DFT results

V–As pair (neutral atoms, isolated), lowest electronic state found, relative to the separate atoms
functional: scalar-relativistic LDA
remark: not checked against measurements
interaction energy ΔE$_{int}$ at 0.6 Å: 690.9 eV
interaction energy ΔE$_{int}$ at 0.7 Å: 414.4 eV
interaction energy ΔE$_{int}$ at 0.8 Å: 259.4 eV
interaction energy ΔE$_{int}$ at 0.9 Å: 163.1 eV
interaction energy ΔE$_{int}$ at 1 Å: 102.4 eV
interaction energy ΔE$_{int}$ at 1.1 Å: 63.88 eV

H–Na pair (neutral atoms, isolated), lowest electronic state found, relative to the separate atoms
functional: scalar-relativistic Hartree-Fock
remark: not checked against measurements
interaction energy ΔE$_{int}$ at 1.2 Å: 2.039 eV
interaction energy ΔE$_{int}$ at 1.3 Å: 0.993 eV
interaction energy ΔE$_{int}$ at 1.4 Å: 0.252 eV

Ge–Mo pair (neutral atoms, isolated), lowest electronic state found, relative to the separate atoms
functional: scalar-relativistic r2SCAN
remark: not checked against measurements
interaction energy ΔE$_{int}$ at 0.3 Å: 8508.6 eV
interaction energy ΔE$_{int}$ at 0.35 Å: 5724.0 eV
interaction energy ΔE$_{int}$ at 0.4 Å: 3959.1 eV
interaction energy ΔE$_{int}$ at 0.45 Å: 2845.9 eV
interaction energy ΔE$_{int}$ at 0.5 Å: 2098.1 eV
interaction energy ΔE$_{int}$ at 0.6 Å: 1104.7 eV

an isolated pair of neutral Li and Mn atoms, lowest electronic state found, relative to the separate atoms
functional: scalar-relativistic LDA
remark: not checked against measurements
interaction energy ΔE$_{int}$ at 2.2 Å: -0.666 eV
interaction energy ΔE$_{int}$ at 2.4 Å: -0.740 eV

Na–Au pair (neutral atoms, isolated), lowest electronic state found, relative to the separate atoms
functional: scalar-relativistic ωB97M-V
remark: not checked against measurements
interaction energy ΔE$_{int}$ at 0.25 Å: 8281.4 eV
interaction energy ΔE$_{int}$ at 0.3 Å: 5301.8 eV
interaction energy ΔE$_{int}$ at 0.35 Å: 3566.8 eV
interaction energy ΔE$_{int}$ at 0.4 Å: 2496.0 eV
interaction energy ΔE$_{int}$ at 0.45 Å: 1790.1 eV
interaction energy ΔE$_{int}$ at 0.5 Å: 1303.9 eV

P–Mn pair (neutral atoms, isolated), lowest electronic state found, relative to the separate atoms
functional: scalar-relativistic ωB97M-V
remark: not checked against measurements
interaction energy ΔE$_{int}$ at 1.8 Å: 0.083 eV
interaction energy ΔE$_{int}$ at 2 Å: -0.897 eV

Li–B pair (neutral atoms, isolated), lowest electronic state found, relative to the separate atoms
functional: scalar-relativistic r2SCAN
remark: not checked against measurements
interaction energy ΔE$_{int}$ at 1.2 Å: 3.410 eV
interaction energy ΔE$_{int}$ at 1.3 Å: 1.970 eV
interaction energy ΔE$_{int}$ at 1.4 Å: 0.900 eV
interaction energy ΔE$_{int}$ at 1.5 Å: 0.134 eV
interaction energy ΔE$_{int}$ at 1.6 Å: -0.388 eV
interaction energy ΔE$_{int}$ at 1.8 Å: -1.117 eV

Li–S pair (neutral atoms, isolated), lowest electronic state found, relative to the separate atoms
functional: scalar-relativistic ωB97M-V
remark: not checked against measurements
interaction energy ΔE$_{int}$ at 0.6 Å: 92.05 eV
interaction energy ΔE$_{int}$ at 0.7 Å: 55.79 eV
interaction energy ΔE$_{int}$ at 0.8 Å: 36.02 eV
interaction energy ΔE$_{int}$ at 0.9 Å: 24.49 eV
interaction energy ΔE$_{int}$ at 1 Å: 16.86 eV
interaction energy ΔE$_{int}$ at 1.1 Å: 11.19 eV